Within BEEF-vdW, a neutral Al-on-Ca antisite in CaPt4Al6 (P-6m2) (66-atom cell) is found to have a density of states within about 0.4 eV of the Fermi level of 0.366 states/eV per atom.